DFT results

With PET-OMAD-S+D3(BJ) (machine-learned potential), we obtain for rhombohedral InTe (space group R3m) (remark: without LO-TO splitting) a top optical phonon of 206 cm-1.

With PET-MAD-S 1.6 (machine-learned potential), we obtain for trigonal ordered Ga0.75Al0.25N (space group P3m1) (remark: without LO-TO splitting) a top optical phonon of 767 cm-1.

Calculations on monoclinic Ti2ZrMoC4 (space group C2/m) with MACE-MPA-0 (machine-learned potential) (remark: without LO-TO splitting) yield a top optical phonon of 682 cm-1.

With PET-OMAD-S (machine-learned potential), we obtain for rhombohedral Sb2B3N5 (space group R3m) (remark: without LO-TO splitting) a top optical phonon of 1142 cm-1.

Calculations on orthorhombic Pb2NbSnO6 (space group Pmm2) with SevenNet-0 (machine-learned potential) (remark: without LO-TO splitting) yield a top optical phonon of 762 cm-1.

With Stillinger-Weber (force field), we obtain for rhombohedral Hg4S2SeTe (space group R3m) (remark: without LO-TO splitting) a top optical phonon of 336 cm-1.

With DFT-PBEsol, we obtain for ScInAl2O6 (space group P-3m1) (remark: without LO-TO splitting) a top optical phonon of 774 cm-1.

Experimentally, unstrained PbTiO3 (tetragonal, P4mm) has a highest zone-centre phonon of 794 cm⁻¹ (single crystal, A1(LO3) mode, Raman). With DFT-PBE, we obtain for orthorhombic PbTiO3 (space group Amm2) (+1.5% biaxial strain in the (001) plane, other dimensions held) (remark: without LO-TO splitting) a top optical phonon of 587 cm-1.

Calculations on L21 LaCu2In (-4.5% uniaxial strain along [111], other dimensions held) with DFT-PBEsol (remark: without LO-TO splitting) yield a top optical phonon of 170 cm-1.

With DFT-PBE, we obtain for Sr6N2BiP (space group Fm-3m) (remark: without LO-TO splitting) a top optical phonon of 389 cm-1.

With EAM (force field), we obtain for monoclinic Co5PdNi (space group Cm) (remark: without LO-TO splitting) a top optical phonon of 291 cm-1.

With PET-MAD-S 1.6 (machine-learned potential), we obtain for In2GaSb2P (space group Cm) (remark: without LO-TO splitting) a top optical phonon of 332 cm-1.